First-principles data

Q: What does r²SCAN give for Fe3Ni [Immm, No. 71] (P = 8 GPa)?
A: The density of states within about 0.2 eV of the Fermi level is 0.699 states/eV per atom, the mean Fermi velocity is 3.654 10⁵ m/s, the spin polarisation near the Fermi level is -62.39 % and the largest spin moment on one atom is 2.827 μB.

Task: estimate the HISS+SOC result for LuHgSn2 [P4/nmm] (on the lattice of LuGaSn2) (remark: doubtful).
Answer: density of states within about 0.2 eV of the Fermi level 0.350 states/eV per atom

Q: What does GGA-PBEsol give for La2GaTe [R-3m, No. 166]?
A: The density of states within about 0.2 eV of the Fermi level is 0.678 states/eV per atom, the mean Fermi velocity is 3.377 10⁵ m/s, the shear modulus (Hill average) is 21.71 GPa, the Young's modulus (Hill average) is 57.55 GPa, the elastic constant C11 is 81.45 GPa and the elastic constant C12 is 30.88 GPa.

Task: estimate the PBEsol+SOC result for VCrAs2 [Pmc21, No. 26].
Answer: density of states within about 0.2 eV of the Fermi level 0.812 states/eV per atom

Q: What does r²SCAN give for In4NP2Sb [P3m1, No. 156]?
A: The density of states within about 0.2 eV of the Fermi level is 0.111 states/eV per atom.

Q: What does r²SCAN give for IrRu4Ag [P3m1, No. 156]?
A: The density of states within about 0.2 eV of the Fermi level is 0.851 states/eV per atom, the shear modulus (Hill average) is 119.2 GPa, the Young's modulus (Hill average) is 311.1 GPa, the elastic constant C11 is 531.6 GPa, the elastic constant C12 is 175.9 GPa and the elastic constant C13 is 142.6 GPa.

Task: estimate the SOGGA result for ZrAu2Al [P63/mmc, No. 194] (-1.6% isotropic strain within the (0001) plane).
Answer: density of states within about 0.2 eV of the Fermi level 0.520 states/eV per atom, energy relative to the unstrained cell 8.351 meV/atom and mean in-plane stress, positive in tension -4.619 GPa

Task: estimate the HSE result for LiPd2 [Fd-3m].
Answer: density of states within about 0.2 eV of the Fermi level 0.317 states/eV per atom

Task: estimate the SCAN result for CaHgZnSi2 [I-4m2].
Answer: density of states within about 0.2 eV of the Fermi level 0.164 states/eV per atom

Task: estimate the GGA-PBEsol result for CdHfNbC [P2/m].
Answer: density of states within about 0.2 eV of the Fermi level 0.566 states/eV per atom, shear modulus (Hill average) 71.45 GPa, Young's modulus (Hill average) 183.4 GPa, Poisson's ratio (Hill average) 0.283, longitudinal speed of sound in a polycrystal 4.816 km/s and transverse speed of sound in a polycrystal 2.649 km/s

Q: What does TM give for Fe3GeO4 [I-42m] (on the lattice of Cu3GeO4)?
A: The density of states within about 0.2 eV of the Fermi level is 0.623 states/eV per atom, the spin polarisation near the Fermi level is -90.80 % and the largest spin moment on one atom is 3.318 μB.

Task: estimate the WC result for Ir3Co [I4/mmm, No. 139] (+2% uniaxial strain parallel to [001]).
Answer: density of states within about 0.2 eV of the Fermi level 1.204 states/eV per atom, mean Fermi velocity 4.335 10⁵ m/s, spin polarisation near the Fermi level -0.26 % and largest spin moment on one atom 0.937 μB